Computed values

Q: What does r²SCAN+U give for YFeTeO6 in P-31c?
A: The u_rms of Y along c at 298 K is 0.062 angstrom, the √⟨u_⊥c²⟩ of Y at 298 K is 0.072 angstrom, the u_rms of Fe along c at 298 K is 0.083 angstrom, the √⟨u_⊥c²⟩ of Fe at 298 K is 0.061 angstrom, the u_rms of Te along c at 298 K is 0.061 angstrom and the √⟨u_⊥c²⟩ of Te at 298 K is 0.053 angstrom.